Computed values

| Compound | Space group | Case | Method | Remark | Result |
|---|---|---|---|---|---|
| BiPTe | Pnma | - | GGA-PBEsol | - | electronic DOS in a window of about ±0.4 eV centered on the Fermi energy 0.246 states/eV per atom |
| CoNi3 | P-6m2, no. 187 | (11-20) surface plane, 4.9 Å film | SevenNet-0 (machine-learned potential) | - | γ_surf 2.17 J/m2 |
| AlMoNiTa | F-43m, no. 216 | (110) surface plane, 6.5 Å film | r2SCAN+rVV10 | - | γ_surf 2.58 J/m2 |
| PdV2 | P4/nmm, no. 129 | (100) surface plane, 7.4 Å film | LDA | doubtful | WF 3.83 eV |
| Bi2Pd2Sr | P-1, no. 2 | V_Pd^0 center (9-fold site), 30-atom cell, from the pure elements | r2SCAN+D3(BJ) | - | E_f 0.87 eV |
| α-elemental chromium | - | Co_Cr center, 3.12% Co | SCAN+rVV10 | doubtful | electronic DOS in a window of about ±0.4 eV centered on the Fermi energy 0.310 states/eV per atom; spin polarisation near the Fermi level 31.80 %; total magnetization of the cell 3.185 μB; largest atomic spin magnetic moment 2.012 μB |
| Sc3RhAu2 | P4/mmm | neutral Rh vacancy, 24-atom cell | GGA-PBEsol | - | electronic DOS in a window of about ±0.4 eV centered on the Fermi energy 0.802 states/eV per atom |
| Cl6Cs2InK | Fm-3m, no. 225 | (110) surface plane, 11.5 Å film | PET-OMat-S (machine-learned potential) | - | γ_surf 0.15 J/m2 |
| YSi2 | P6/mmm | - | LAK | - | electronic DOS in a window of about ±0.4 eV centered on the Fermi energy 0.497 states/eV per atom |
| HgGeSe | P21/m | (010) surface, 9.9 Å film | HSE | - | ionization potential 4.49 eV |
| Ge2Mn2Yb | I4/mmm, no. 139 | (100) surface plane, 3.9 Å film | r²SCAN | 4f moments left out | electronic DOS in a window of about ±0.2 eV centered on the Fermi energy 0.598 states/eV per atom; spin polarisation near the Fermi level -37.78 %; largest atomic spin magnetic moment 3.525 μB |
| Al2Ca3Si2 | Immm, no. 71 | (010) surface plane, 4.5 Å film | r2SCAN+rVV10 | - | WF 2.97 eV |
| neptunium monotelluride | Fm-3m, no. 225 | (110) surface plane, 10.8 Å film | HSE | - | spin polarisation near the Fermi level 38.04 %; largest atomic spin magnetic moment 3.981 μB |
| Co2AlGe2 | P-3m1 | (0001) surface, 4.7 Å film | v2-sregTM | - | electronic DOS in a window of about ±0.2 eV centered on the Fermi energy 0.511 states/eV per atom |
| La2PPd6 | R-3m, no. 166 | (0001) surface plane, 22.6 Å film | OFR2 | - | theoretical band gap 0.00 eV |
| CaNi2In2 | C2/m | (110) surface, 11.1 Å film | MS-PBEl | - | WF 3.99 eV |